First-principles data

K4Ba4Hg4BiSb3 [P-43m] / DFT (LDA) (remark: doubtful: it includes the strain energy of another functional's geometry) / energy of mixing from KBaHgBi and KBaHgSb in the F-43m structure 0.081 meV/atom